Computed values

Cs3K2AgSb2 (R-3m), (11-20) surface, 9.3 Å film by LDA (remark: doubtful: the gap is so narrow that the bands may be crossed or inverted) => calculated band gap 0.05 eV